Simulation summary

- the gas-phase ion-pair formation e⁻ + SbClBr → SbBr⁺ + Cl⁻ + e⁻: CCSD(T)//ωB97X-D3(BJ) (remark: not checked against measurements) thermochemical threshold energy at 0 K 7.81 eV
- intermediate species in the vapor-phase ligand exchange of NbBr5 with AlCl3 producing NbBr4Cl and AlBrCl2, singlet, with both the old and the new bonds: ωB97X-D3(BJ) entropy at 298 K and 1 bar relative to the separated reactants -168.4 J/(mol K), total Hirshfeld charge on the first reactant's atoms 0.19 e
- α-cristobalite SiO2(101) with 4.9 single silanols per nm², etch step (*O)3Si(OCH3) + HF(g) → (*O)3SiF + CH3OH(g) (HF replacing OCH3), 1.63 nm² cell: r2SCAN+rVV10 highest occupied level of the slab (after the step, with any gaseous product gone, relative to vacuum) -8.24 eV, lowest unoccupied level of the slab (after the step, with any gaseous product gone, relative to vacuum) -1.54 eV, change in the cell's outward dipole (after the step, with any gaseous product gone, from the surface before the step) -0.13 e Å
- the gas-phase reaction SiI3OCH(CH2N(CH3)2)(CH3) → CH3N(CH3)CH2CHCH2 + SiI3OH: ωB97M-V//PBE0-D3(BJ) (remark: not checked against measurements) reaction enthalpy at 298 K 80.9 kJ/mol
- gallium monophosphide, zirconium at the gallium position (Zr_{Ga}), in the growth that favours it most, with chemical potentials relative to the elements of -2.99 eV for Zr and -0.91 eV for Ga: r2SCAN with HSE06 band edges (remark: the defect may not keep this charge in a larger cell; not checked against measurements) formation energy with Fermi level at valence band top (charge -2) 7.75 eV
- ZrB2(0001)/w-AlN(0001)/ZrB2(0001) junction in short circuit with Zr termination of both electrodes, 8 cation planes thick, AlB2-type ZrB2 strained to fit the film, abrupt single-domain model: TASK on r2SCAN+rVV10 geometries (remark: the same calculation in r2SCAN+rVV10 missed its lab check; includes any change in the interface's bonding) change in the electron barrier on polarization switching (pointing away from the electrode minus toward it) -2.27 eV
- isolated neutral Si–Sr atom pair, lowest electronic state found, relative to the separate atoms: scalar-relativistic ωB97M-V (remark: not checked against measurements) interaction energy (0.5 Å apart) 1091.9 eV, interaction energy (0.6 Å apart) 614.3 eV, interaction energy (0.7 Å apart) 374.0 eV, interaction energy (0.8 Å apart) 244.8 eV, interaction energy (0.9 Å apart) 167.3 eV, interaction energy (1 Å apart) 115.4 eV
- aqueous HF + H3O⁺ etch step on an oxidized Ge nitride surface (cluster Ge(OH)3-NH2, Ge-N bond broken), 3 further explicit waters, etchant at 1 mol/L, its parts already together, associative path: PBE0-D3(BJ)/SMD//B3LYP-D4 (remark: this method missed its lab check) Gibbs energy of the reactant complex relative to the separated reactants (25 °C) -19.2 kJ/mol, Gibbs energy of the intermediate relative to the separated reactants (adduct, 25 °C) -56.0 kJ/mol, Gibbs energy of the second transition state relative to the separated reactants (Ge-N breaks, 25 °C) -0.8 kJ/mol, Gibbs energy of the product complex relative to the separated reactants (25 °C) -69.3 kJ/mol